First-principles data

Task: estimate the HSE06 result for KCs2BP2 in I4/mmm.
Answer: computed energy gap 1.63 eV

Q: What does r2SCAN give for CoBi2O6 in P-31m?
A: The computed energy gap is 0.00 eV.

Task: estimate the LDA result for T2-MgAl2C2 in P-3m1.
Answer: computed energy gap 1.72 eV

Task: estimate the HSE06 result for rhombohedral NiCN₂ in R3̄m.
Answer: computed energy gap 3.13 eV